HSE06@PBE run on InGaAlN3 (P3m1), at 1.5 GPa finished: calculated band gap Eg = 1.91 eV